Crystal & Space group & System & Method & Remark & Result \\
\hline
amorphous 1:1:4 indium-gallium-zinc oxide & - & O atom (neighbours Zn at 1.94 Å (which has 4 O), Zn at 1.95 Å (4 O), Zn at 2.01 Å (4 O), Zn at 2.02 Å (3 O); 2.6 Å from the defect) at an O vacancy (charge 0; the missing O was bonded to 1 In and 3 Zn; nearest metals Zn at 1.5 Å, Zn at 1.7 Å, In at 1.9 Å, Zn at 2.5 Å and Zn at 3.6 Å), 1 eV broadening, energy scale calibrated to ZnO's measured peak & r2SCAN with a full core hole & not checked against measurements; a learned potential made the glass & O K-edge peak absorption cross section (single peak) 1.12 Mb \\
OH-terminated amorphous SiO$_2$ (4.1 OH nm⁻²) & - & reaction [C4H9O3P]H* + Hf(NMe2)4 → [C4H9O3P]Hf(NMe2)3* + HNMe2 (Hf(NMe2)4 = tetrakis(dimethylamido)hafnium) at a full inhibitor layer of butylphosphonic acid (bound by BuPO3H2 + OH* → PC4H10O3* + H2O; 3.4 per nm²), less one molecule per cell,, 1.45 nm² cell, gas at 10 Pa & transition-state theory on ωB97M-V//r2SCAN+rVV10 & not checked against measurements; a chelated product may be lower; an upper limit; one patch of a glass that a learned potential made; the slab has a lower form; with estimated vibrations & log10 of the net rate per site in s⁻¹ at 150 °C, ignoring competing reactions 4.1; log10 of the net rate per site in s⁻¹ at 250 °C, ignoring competing reactions 4.1; log10 of the net rate per site in s⁻¹ at 350 °C, ignoring competing reactions 4.0 \\
a free-standing (111) film of 10 cation layers cut from polar orthorhombic (Pca21) ZrO2 & - & polar axis c, bare & one-shot HSE06 on r2SCAN+rVV10 orbitals and geometries & not checked against measurements; the k-mesh can miss a band edge & surface ionization energy at the positive end of the polarization 4.61 eV; ionisation energy I of the surface with negative bound charge 7.91 eV; EA (positive polar face) 2.37 eV; electron affinity (EA) on the face with negative polarisation charge 5.67 eV; calculated energy gap (counting any surface states) 2.24 eV \\
the reaction SiHF2* → SiHF* + F* on Ni-terminated δ-Ni2Si(100) (axes b < a < c) & - & - & RPBE//rev-vdW-DF2 & - & activation energy from the adsorbed reactant 1.18 eV \\
amorphous In-Zn oxide (In:Zn = 1:1) & - & Zn atom (bonded to 4 O at 1.95 to 2.27 Å), defect-free, quenched sample 4 & r2SCAN & such values missed their lab check; a learned potential made the glass & QCC C_Q for Zn-67 27.1 MHz; asymmetry parameter of the nuclear quadrupole interaction 0.42 \\
bare TiN(100) & - & reaction Mo(C6H6)2 → C12H11Mo* + H* (by C-H scission, on the surface's metal atoms) at a full inhibitor layer of acetylacetone (enol) (bound by Hacac → C5H7O2* + ½ H2; 3.4 per nm²), 1.78 nm² cell, gas at 10 Pa & transition-state theory on r2SCAN+rVV10 & not checked against measurements; a structure isn't fully relaxed; from a constrained structure, not a true saddle; its electronic state is in doubt; the final products' energy is unknown; with estimated vibrations & log10 of the net rate per site in s⁻¹ at 150 °C, ignoring competing reactions -55.6; log10 of the net rate per site in s⁻¹ at 250 °C, ignoring competing reactions -45.0; log10 of the net rate per site in s⁻¹ at 350 °C, ignoring competing reactions -37.7 \\
HfCl4 adsorbed on Ge(100)-(2×1), with one OH and one H on each dimer, and every OH on the same side of the row & - & coverage 0.78 per nm², reacted: split into HfOHCl3 (with OH from the surface, on O) and Cl (on Ge), 1 Hf-Cl bond opened & ωB97M-V//r2SCAN+rVV10 & not checked against measurements; other products may be lower & reactive chemisorption energy, gas-phase reference (negative = exothermic) -1.90 eV \\
unmodified ruthenium (0001) & - & ordered monolayer of the carboxylic acid C12H24O2 (R-COOH → RCOO* + ½ H2, R = undecyl) & optB88-vdW on rev-vdW-DF2 geometries & this kind of calculation missed its lab check & grafting density σ with minimum energy per molecule (σ = 3.97, 4.54 or 5.29) 4.54 molecules/nm² \\
CH$_3$C(N)NCHO adsorbed on the Cu(111) surface & - & - & r2SCAN+rVV10//rev-vdW-DF2 & the same calculation in rev-vdW-DF2 missed its lab check & formation energy relative to CH$_4$(g), NH$_3$(g), H$_2$O(g) and H$_2$(g) 4.75 eV \\
reactant complex of the gas-phase protolysis MoCp(CO)2(NO) + HCOOH → Mo(HCOO)(CO)2(NO) + CpH & - & singlet & ωB97X-D3(BJ) & - & distance between the Mo and C atoms whose bond is broken in the reaction 2.33 Å; Mayer bond order (MBO) of the Mo–C bond cleaved during the reaction 1.83; distance between the H and O atoms whose bond is broken in the reaction 0.98 Å; Mayer bond order (MBO) of the H–O bond cleaved during the reaction 0.93; molybdenum–oxygen distance for the bond that the reaction forms 4.06 Å; MBO of the Mo–O bond that forms in the reaction 0.00 \\
a shorted capacitor of polar (Pca21) Hf0.5Zr0.5O2 (001) between W(110) electrodes & - & 8 cation planes thick, ordered alloy, at +1% biaxial strain, bcc W strained to fit the film, abrupt single-domain model, polarization counted from cubic fluorite & HSE06 band edges on the r2SCAN+rVV10 line-up & this method missed its lab check & electron SBH at the interface on the tail side of the polarization vector 2.02 eV; Φ$_n$ (P pointing toward the interface) 2.32 eV; hole barrier height for polarization directed away from the interface 3.73 eV; hole barrier height for polarization directed toward the interface 3.42 eV \\
vacancy-compensated Ca-doped ZrO$_2$ (monoclinic, P21/c) with 3.12% Ca on cation sites and 1.56% vacancies on O sites & - & clamped to the polar phase's (001) plane at -1% biaxial strain, in its own lowest orientation, one quasi-random Zr31CaO63 cell & r2SCAN+rVV10 & not checked against measurements & mean static relative permittivity at constant strain 19.0; strain-clamped static relative permittivity normal to the film, longest cell axis out of plane and unique twofold axis in plane 16.1; one third of the trace of the optical dielectric tensor 4.84; smallest principal static relative permittivity, strain-clamped 15.8; intermediate principal value of the clamped static dielectric tensor 20.2; greatest principal value of the static relative permittivity tensor at zero strain change 20.9 \\
gaseous germanium tetraiodide (GeI4) & - & Ge atom (bonded to 4 I), isolated molecule & r2SCAN on r2SCAN+rVV10 geometries & - & net Bader charge of the germanium atom in the ground state 0.94 e; net Bader charge of the core-ionized germanium atom, core-hole charge included 0.62 e \\
Br$_2$ on unpassivated CoSi$_2$(111), Si-Co-Si trilayer-terminated & - & coverage 0.91 per nm², reacted: split into 2 × Br (on Co and Si), 1 Br-Br bond opened & r2SCAN+rVV10 & - & summed Bader charge over the original adsorbate atoms -1.08 e; ΔWF on adsorption -0.26 eV \\
monoclinic HfO2 & P21/c & Si on Hf's site, charge -1, C1 symmetry, local vibrational mode: the 2nd highest of 2, mainly a stretch of O-Si & RPBE at r2SCAN's lattice & its lab check passed, but had no case like this; may lie within the host's longitudinal optical band & harmonic frequency 795 1/cm \\
amorphous In-Ga-O with In:Ga = 1:2 & - & O atom (bonded to 3 Ga; 3.39 Å from the defect) at interstitial H (charge -1; as H on metal; nearest metals In at 1.9 Å, In at 1.9 Å, Ga at 2.7 Å, Ga at 2.8 Å and Ga at 3.3 Å) & r2SCAN & not checked against measurements; a learned potential made the glass; usually not the lowest form at this charge; without the cell's charged background, about 0.2 eV higher per unit of positive charge; with the core hole its sign may differ & initial-state chemical shift of the O 1s binding energy from its mean in the defect-free film -0.07 eV; defect-induced initial-state shift in the O 1s binding energy of the same atom 0.18 eV \\
cubic Ni & Fm$\bar{3}$m, #225 & substitutional gold & RPBE & this method missed its lab check & relaxation volume 7.9 Å3; formation energy sensitivity to equibiaxial tensile strain in the (111) plane, ∂E$_{form}$/∂ε -125 meV/%; dE_f/dε (uniaxial stress ∥ [100], tensile ε > 0) -25 meV/% \\
wurtzite Al$_{0.67}$Sc$_{0.33}$N doped with 8.33% Gd on the cation sites & - & stress-free, one quasi-random Al28Sc16Gd4N48 cell & HSE06 & - & piezoelectrically stiffened longitudinal sound velocity along the c axis 7.96 km s⁻¹ \\
P21/c ZrO$_2$ with 12.5% of the cations replaced by Y and 12.5% by Nb & - & stress-free, one quasi-random Zr24Y4Nb4O64 cell & PBEsol & not checked against measurements & E − E_Pca2_1 -35.2 meV per formula unit \\
β-Si$_3$N$_4$ & P6$_3$/m, #176 & rhenium on the silicon site, net spin 2 μB at charge +1 and 1 μB at charge 0 & HSE06 + one-dimensional multiphonon theory & other routes probably dominate; such values missed their lab check badly, and real capture can be far faster & direct multiphonon-emission cross section for valence-band hole capture at 300 K, q = 0 7.6e-22 cm²; direct multiphonon-emission cross section for valence-band hole capture at 150 K, q = 0 3.8e-22 cm²; direct multiphonon-emission cross section for valence-band hole capture at 450 K, q = 0 2.1e-21 cm²; direct multiphonon hole capture coefficient at 300 K for the defect in charge state 0 8.8e-15 cm³/s; thermal activation energy of σ$_p$ near 300 K, hole capture by the defect in charge state 0 0.05 eV \\
SiClI$_2$(ads) → SiI$_2$(ads) + Cl(ads) on hexagonal MoSi$_2$(10$\bar{1}$1) (Si termination) & - & - & harmonic transition-state theory on r2SCAN+rVV10//rev-vdW-DF2 & the same calculation in rev-vdW-DF2 missed its lab check on barriers; the surface itself rearranges & lg(k$_{fwd}$/s⁻¹) at 200 °C 6.3; lg(k$_{fwd}$/s⁻¹) at 300 °C 7.4; lg(k$_{fwd}$/s⁻¹) at 400 °C 8.2; log10 of the backward rate constant in site⁻¹ s⁻¹ at 300 °C and unit coverages 0.7 \\
reaction IrH(CO)$_4$(g) + e⁻ → Ir(CO)$_4$⁺(g) + H(g) + 2e⁻ & - & - & B2GP-PLYP-D3(BJ)//ωB97X-D3(BJ) & not checked against measurements & 0 K thermochemical limit for the reaction 9.95 eV \\
adsorbate-free α-Al$_2$O$_3$(0001) surface & - & reaction SiMe3Cl → SiMe3* + Cl* (dissociative adsorption), 1.37 nm² cell & ωB97M-V//r2SCAN+rVV10 & r2SCAN+rVV10 missed its lab check on barriers & surface reaction barrier from the adsorbed reactant, E$_{act}$ 1.26 eV; E$_{TS}$ relative to separated reactants 0.12 eV; reverse activation barrier E$_a$(rev) 2.01 eV \\
Σ11 (332)[1-10] symmetric tilt grain boundary in CsCl-type RuAl & - & - & r2SCAN + Landauer transport & this method missed its lab check on pure metals' clean boundaries & specific resistance (resistance × area) 1.30 fΩ m²; average electron reflection coefficient 64.3 %; area-normalised Landauer conductance, G/A 0.4933 ×10¹⁵ S/m² \\